Simulation summary

Q: What does r²SCAN-L give for Pd4CuAg (P-3m1, #164)?
A: The density is 10.93 g/cm³ and the states at Fermi level is 1.21 per eV per atom.

Task: estimate the r2SCAN meta-GGA result for Na3Ge3TaSi2O14 (P1, #1).
Answer: volume 12.0 Å³/atom

Q: What does r2SCAN meta-GGA give for LiZr2Ta3N6 (P6_3/mcm, #193)?
A: The energy of formation is -1.61 eV/atom.

Q: What does r2SCAN meta-GGA give for Zr4CuAl7 (R-3m)?
A: The energy of formation is -0.60 eV/atom.

Q: What does r²SCANh give for RbNaSnGeO5 (P2_1/c, #14)?
A: The theoretical least direct gap is 3.73 eV, the theoretical band gap with spin-orbit coupling is 3.73 eV and the density is 4.23 g/cm³.

Task: estimate the r2SCAN meta-GGA result for the (111) surface of LaCuGeN (P4/nmm) (remark: on (111), nearest to N).
Answer: barrier to splitting adsorbed NH3 in r2SCAN 0.69 eV and transition-state energy for splitting NH3 in r2SCAN -0.12 eV

Task: estimate the r2SCAN meta-GGA result for the (001) surface of ThTiN2 (Pmmn).
Answer: surface energy 1.52 J/m2

Task: estimate the r²SCAN+rVV10 result for the CdZnTeSe(01-18) surface (R3m, #160).
Answer: surface energy 0.46 J/m2